| Formula | System | Method | Remark | Result |
|---|---|---|---|---|
| ALD surface step SiH$_{4}$* + Cl* → SiH$_{3}$* + HCl* on the Ni-terminated δ-Ni$_{2}$Si(100) slab (b < a < c convention) | - | harmonic transition-state theory on r²SCAN+rVV10//rev-vdW-DF2 | the same calculation in rev-vdW-DF2 missed its lab check on barriers | log10 of the forward rate constant in site⁻¹ s⁻¹ at 200 °C and unit coverages 1.3; log10 of the forward rate constant in site⁻¹ s⁻¹ at 300 °C and unit coverages 3.3; log10 of the forward rate constant in site⁻¹ s⁻¹ at 400 °C and unit coverages 4.8; lg(k$_{rev}$/s⁻¹) at 300 °C, site-normalised, unit coverages 8.1 |
| ring opening of adsorbed cyclo[C(C)CHCHCHCHCH] to CHCHCHCHCHCC* on Mo(110) | - | harmonic transition-state theory on r²SCAN+rVV10//rev-vdW-DF2 | the same calculation in rev-vdW-DF2 missed its lab check on barriers | log10 of the forward rate constant in s⁻¹ at 200 °C 5.1; log10 of the forward rate constant in s⁻¹ at 300 °C 6.5; log10 of the forward rate constant in s⁻¹ at 400 °C 7.5; log10 of the reverse rate constant in s⁻¹ at 300 °C 1.6 |
| the reaction RuO4* → RuO3* + O* on Ru(0001) precovered with 7.9 NH per nm² | 1.02 nm² cell | harmonic transition-state theory on r²SCAN+rVV10//rev-vdW-DF2 | the same calculation in rev-vdW-DF2 missed its lab check on clean surfaces' barriers; the layer rearranges into a higher form than its reference, and a lower one may exist; an adsorbed state may be short-lived; may be too fast, as any rise to the separated fragments isn't counted | log10 of the forward rate constant in s⁻¹ at 200 °C 12.0; log10 of the forward rate constant in s⁻¹ at 300 °C 12.2; log10 of the forward rate constant in s⁻¹ at 400 °C 12.4 |
| the reaction Al(N(CH3)2)2(Me-amd)* → Al(N(CH3)2)2* + Me-amd* on Al/Ni-terminated NiAl(110) | Me-amd: N,N'-dimethylacetamidinate | harmonic transition-state theory on RPBE//rev-vdW-DF2 | the saddle is mainly another motion than the bond's breaking | log10 of the forward rate constant in s⁻¹ at 200 °C 8.7; log10 of the forward rate constant in s⁻¹ at 300 °C 9.6; log10 of the forward rate constant in s⁻¹ at 400 °C 10.3; lg(k$_{rev}$/s⁻¹) at 300 °C, site-normalised, unit coverages 5.5; base-10 logarithm of the reactive sticking coefficient at 300 °C -15.1 |
| surface decomposition of CH$_{3}$NH$_{2}$* to CH$_{2}$NH$_{2}$* + H* on the Al termination of RuAl(100) | - | harmonic transition-state theory on r²SCAN+rVV10//rev-vdW-DF2 | the same calculation in rev-vdW-DF2 missed its lab check on barriers; the program warned about an electronic state | log10 of the forward rate constant in s⁻¹ at 200 °C -2.4; log10 of the forward rate constant in s⁻¹ at 300 °C 0.2; log10 of the forward rate constant in s⁻¹ at 400 °C 2.0 |
| NH$_{3}$ + O → NH$_{2}$ + OH reaction with all species adsorbed on Ir(111) | - | harmonic transition-state theory on RPBE//rev-vdW-DF2 | - | log10 of the forward rate constant in site⁻¹ s⁻¹ at 200 °C and unit coverages 3.6; log10 of the forward rate constant in site⁻¹ s⁻¹ at 300 °C and unit coverages 5.1; log10 of the forward rate constant in site⁻¹ s⁻¹ at 400 °C and unit coverages 6.2; lg(k$_{rev}$/s⁻¹) at 300 °C, site-normalised, unit coverages 11.4 |
| elementary step AlCl3I* + * → AlCl2I* + Cl* on Al3Ta(110) with Al termination | - | harmonic transition-state theory on RPBE//rev-vdW-DF2 | - | log10 of the forward rate constant in s⁻¹ at 200 °C 4.7; log10 of the forward rate constant in s⁻¹ at 300 °C 6.1; log10 of the forward rate constant in s⁻¹ at 400 °C 7.1; lg(k$_{rev}$/s⁻¹) at 300 °C, site-normalised, unit coverages 0.5 |
| reaction TiI4* + SiH3* → TiI3* + SiH3I* on Si-terminated C49-TiSi2(021) (axes a < c < b) | - | harmonic transition-state theory on optB88-vdW//rev-vdW-DF2 | the same calculation in rev-vdW-DF2 missed its lab check on barriers; the surface itself rearranges; further bonds break past the saddle | log10 of the forward rate constant in site⁻¹ s⁻¹ at 200 °C and unit coverages -4.2; log10 of the forward rate constant in site⁻¹ s⁻¹ at 300 °C and unit coverages -1.3; log10 of the forward rate constant in site⁻¹ s⁻¹ at 400 °C and unit coverages 0.7; lg(k$_{rev}$/s⁻¹) at 300 °C, site-normalised, unit coverages 6.7 |
| the reaction Rh(acac)2* + H* → Rh(acac)* + Hacac* on Rh(211) | Hacac: acetylacetone (enol), acac: acetylacetonate | harmonic transition-state theory on optB88-vdW//rev-vdW-DF2 | the same calculation in rev-vdW-DF2 missed its lab check on barriers; only an estimate, as no saddle converged | log10 of the forward rate constant in site⁻¹ s⁻¹ at 200 °C and unit coverages -4.9; log10 of the forward rate constant in site⁻¹ s⁻¹ at 300 °C and unit coverages -1.9; log10 of the forward rate constant in site⁻¹ s⁻¹ at 400 °C and unit coverages 0.3; lg(k$_{rev}$/s⁻¹) at 300 °C, site-normalised, unit coverages -0.9 |
| reaction Mo(Cp)* → Mo(cyclo[CCHCHCHCH])* + H* on Si-terminated tetragonal MoSi2(112) | - | harmonic transition-state theory on optB88-vdW//rev-vdW-DF2 | the same calculation in rev-vdW-DF2 missed its lab check on barriers | log10 of the forward rate constant in s⁻¹ at 200 °C -8.7; log10 of the forward rate constant in s⁻¹ at 300 °C -5.0; log10 of the forward rate constant in s⁻¹ at 400 °C -2.3; lg(k$_{rev}$/s⁻¹) at 300 °C, site-normalised, unit coverages -4.1 |
| the reaction SiOC(CH3)(CHC(CH3)(O))* → acac* + Si* on Ni(111) | acac: acetylacetonate | harmonic transition-state theory on RPBE//rev-vdW-DF2 | - | log10 of the forward rate constant in s⁻¹ at 200 °C 5.3; log10 of the forward rate constant in s⁻¹ at 300 °C 6.7; log10 of the forward rate constant in s⁻¹ at 400 °C 7.6; lg(k$_{rev}$/s⁻¹) at 300 °C, site-normalised, unit coverages 10.1 |
| the reaction CC(O)CC(CF2)O* → CCCC(CF2)O* + O* on Al-terminated θ-CuAl2(001) | - | harmonic transition-state theory on r²SCAN+rVV10//rev-vdW-DF2 | the same calculation in rev-vdW-DF2 missed its lab check on barriers; the surface itself rearranges; only an estimate, as no saddle converged | log10 of the forward rate constant in s⁻¹ at 200 °C 6.7; log10 of the forward rate constant in s⁻¹ at 300 °C 7.8; log10 of the forward rate constant in s⁻¹ at 400 °C 8.7; lg(k$_{rev}$/s⁻¹) at 300 °C, site-normalised, unit coverages -6.8 |
| the reaction cyclo[C(CH2CH3)(SiI3)CHCHCHCH]* → (EtCp)* + SiI3* on Si-terminated IrSi(011) (axes b < a < c) | - | harmonic transition-state theory on r²SCAN+rVV10//rev-vdW-DF2 | the same calculation in rev-vdW-DF2 missed its lab check on barriers | log10 of the forward rate constant in s⁻¹ at 200 °C 0.9; log10 of the forward rate constant in s⁻¹ at 300 °C 3.3; log10 of the forward rate constant in s⁻¹ at 400 °C 5.0; lg(k$_{rev}$/s⁻¹) at 300 °C, site-normalised, unit coverages -12.0; base-10 logarithm of the reactive sticking coefficient at 300 °C 0.0 |
| the reaction Co(CH2CCH2)(CO)3* → Co(CH2CCH2)(CO)2* + CO* on Co(0001) | - | harmonic transition-state theory on rev-vdW-DF2 | this method missed its lab check on barriers | log10 of the forward rate constant in s⁻¹ at 200 °C 11.8; log10 of the forward rate constant in s⁻¹ at 300 °C 12.1; log10 of the forward rate constant in s⁻¹ at 400 °C 12.3; lg(k$_{rev}$/s⁻¹) at 300 °C, site-normalised, unit coverages 9.1 |
| TaBr$_{5}$(a) + Si(a) → TaBr$_{4}$(a) + SiBr(a) on TaSi$_{2}$(10$\bar{1}$2) (Si-terminated) | - | harmonic transition-state theory on optB88-vdW//rev-vdW-DF2 | the same calculation in rev-vdW-DF2 missed its lab check on barriers; the barrier may be far too high, as the path may not begin at the reactant's lowest pose | log10 of the forward rate constant in site⁻¹ s⁻¹ at 200 °C and unit coverages 1.6; log10 of the forward rate constant in site⁻¹ s⁻¹ at 300 °C and unit coverages 3.6; log10 of the forward rate constant in site⁻¹ s⁻¹ at 400 °C and unit coverages 4.9; lg(k$_{rev}$/s⁻¹) at 300 °C, site-normalised, unit coverages -2.3 |
| CH$_{2}$N(a) → CH$_{2}$(a) + N(a) step on an ε-TaN(10$\bar{1}$1) slab terminated by N | - | harmonic transition-state theory on optB88-vdW//rev-vdW-DF2 | the same calculation in rev-vdW-DF2 missed its lab check on barriers | log10 of the forward rate constant in s⁻¹ at 200 °C -2.2; log10 of the forward rate constant in s⁻¹ at 300 °C 0.6; log10 of the forward rate constant in s⁻¹ at 400 °C 2.5; lg(k$_{rev}$/s⁻¹) at 300 °C, site-normalised, unit coverages -5.1 |